Formula  Space group  Case  Method  Magnetic moment [μB per atom]
Fe5PtPd3Ni  P4mm  (110) surface, 7.5 Å film  DFT (PBEsol)  1.69